First-principles data

r²SCAN predicts that Zr3SiO8 [I-42m] has a frequency of the strongest IR mode of 577 cm⁻¹, an infrared intensity I_IR of the strongest IR-active phonon of 4720 km/mol, a sum of infrared (IR) band intensities of 14107 km/mol and a highest LO frequency of the IR-active modes of 926 cm⁻¹.
r2SCAN+U and HSE06 predicts that Mn1 O6 Ta1 W1 [P4_2nm] has a frequency of the strongest IR mode of 517 cm⁻¹, an infrared intensity I_IR of the strongest IR-active phonon of 4388 km/mol, a sum of infrared (IR) band intensities of 14036 km/mol and a highest LO frequency of the IR-active modes of 863 cm⁻¹.
r²SCAN predicts that Ca1 O4 Rh2 [Pnma] has a frequency of the strongest IR mode of 604 cm⁻¹, an infrared intensity I_IR of the strongest IR-active phonon of 600 km/mol, a sum of infrared (IR) band intensities of 3566 km/mol and a highest LO frequency of the IR-active modes of 668 cm⁻¹.
r²SCAN gives Cs1 Nd1 O2 [P6_3/mmc] a frequency of the strongest IR mode of 202 cm⁻¹, an infrared intensity I_IR of the strongest IR-active phonon of 2147 km/mol, a sum of infrared (IR) band intensities of 2929 km/mol and a highest LO frequency of the IR-active modes of 456 cm⁻¹.
r2SCAN+U and HSE06 gives Rb3CoF6 [C2/m] a frequency of the strongest IR mode of 477 cm⁻¹, an infrared intensity I_IR of the strongest IR-active phonon of 457 km/mol, a sum of infrared (IR) band intensities of 1957 km/mol and a highest LO frequency of the IR-active modes of 541 cm⁻¹.
r²SCAN gives Tb3SbO7 [Cmcm] a frequency of the strongest IR mode of 270 cm⁻¹, an infrared intensity I_IR of the strongest IR-active phonon of 1434 km/mol, a sum of infrared (IR) band intensities of 8767 km/mol and a highest LO frequency of the IR-active modes of 757 cm⁻¹.
r²SCAN predicts that BiAlTeO6 [P312] has a frequency of the strongest IR mode of 533 cm⁻¹, an infrared intensity I_IR of the strongest IR-active phonon of 2639 km/mol, a sum of infrared (IR) band intensities of 8713 km/mol and a highest LO frequency of the IR-active modes of 756 cm⁻¹.
r2SCAN+U+rVV10 and HSE06 gives potassium tetrachlorocobaltate(II) (K2CoCl4) [P2_1/c] a frequency of the strongest IR mode of 310 cm⁻¹, an infrared intensity I_IR of the strongest IR-active phonon of 98.8 km/mol, a sum of infrared (IR) band intensities of 738 km/mol and a highest LO frequency of the IR-active modes of 338 cm⁻¹.
r²SCAN predicts that B2 O6 Sc1 Y1 [R-3] has a frequency of the strongest IR mode of 1217 cm⁻¹, an infrared intensity I_IR of the strongest IR-active phonon of 5725 km/mol, a sum of infrared (IR) band intensities of 10154 km/mol and a highest LO frequency of the IR-active modes of 1380 cm⁻¹.
r²SCAN gives As1 Ca2 P1 Zn1 [Cmc2_1] a frequency of the strongest IR mode of 261 cm⁻¹, an infrared intensity I_IR of the strongest IR-active phonon of 430 km/mol, a sum of infrared (IR) band intensities of 2206 km/mol and a highest LO frequency of the IR-active modes of 314 cm⁻¹.
r2SCAN and HSE06 predicts that Cu(IO3)2 [P21] has a frequency of the strongest IR mode of 715 cm⁻¹, an infrared intensity I_IR of the strongest IR-active phonon of 1254 km/mol, a sum of infrared (IR) band intensities of 5621 km/mol and a highest LO frequency of the IR-active modes of 826 cm⁻¹.
r²SCAN predicts that Ca2 Li4 Mg1 N6 Si2 [C2/m] has a frequency of the strongest IR mode of 812 cm⁻¹, an infrared intensity I_IR of the strongest IR-active phonon of 2233 km/mol, a sum of infrared (IR) band intensities of 13245 km/mol and a highest LO frequency of the IR-active modes of 932 cm⁻¹.